[LAK + defect scattering theory] NiSi [Pnma], Al on Si's site (remark: not checked against measurements): isotropic average of the dilute-limit defect resistivity per at.% = 1.77 μΩ cm per at.%
[r²SCAN ΔSCF] monoclinic ZrO2 [P21/c], La on Zr's site, charge -1, atom: Zr with 7 O at 1.98 to 2.27 Å, 4.0 Å from the defect (remark: such values missed their lab check, which had only other elements): EB(Zr 3d) − EB(Zr 3d, perfect crystal) = -0.30 eV, initial-state component of the zirconium 3d XPS chemical shift, referenced to the defect-free host = -0.30 eV, final-state term of the Zr 3d CLS (referenced to the defect-free bulk) = 0.00 eV
[harmonic transition-state theory on optB88-vdW//rev-vdW-DF2] HfSi(210) surface reaction SiCl3I* → SiCl2I* + Cl* (Si-terminated slab, cell edges b < c < a) (remark: the same calculation in rev-vdW-DF2 missed its lab check on barriers; an adsorbate has partly split; it probably has a faster way to split; no saddle was found on the path): 200 °C forward rate constant, log10(k/s⁻¹) = 13.0, 300 °C forward rate constant, log10(k/s⁻¹) = 13.1, 400 °C forward rate constant, log10(k/s⁻¹) = 13.1
[HSE06] alpha-quartz silicon(IV) oxide [P3221], hydrogen at an interstitial site complexed with hydrogen at an interstitial site, total magnetization (μB): 1 for q = -1, 0 for q = -2 (remark: one charge is never the lowest (negative U); the pair isn't bound at some charges): mass-weighted structural difference ΔQ = (Σ mi ΔR_i²)^½ between charge states -1 and -2 = 4.85 amu^½ Å, maximum atomic displacement between charge states -1 and -2 = 0.83 angstrom